[DD-PBE0 on HSE06 geometries] β-Ga2O3 [C2/m], Al on Ga's site next to Mg on Ga's site, charge +1, spin 1, on the Ga site with 6 O at a mean 2.00 Å and the Ga site with 6 O at a mean 2.00 Å, about C1 symmetry, nucleus: Ga with 4 O at 1.80 to 1.93 Å, 3.63 Å from the atom with the most spin: quadrupole coupling eQVzz/h of ⁶⁹Ga = 34.5 MHz, net spin on the atom (in its Voronoi cell) = -0.005 electrons
[DD-PBE0 on HSE06 geometries] gallium mononitride (GaN), Fe–O defect pair (Fe(Ga)–O(N)), charge +1, spin 5/2, about Cs symmetry, nucleus: Ga with 4 N at 1.94 to 1.95 Å, 3.2 Å from the atom with the most spin: quadrupole coupling eQVzz/h of ⁶⁹Ga = -3.83 MHz, net spin on the atom (in its Voronoi cell) = 0.013 electrons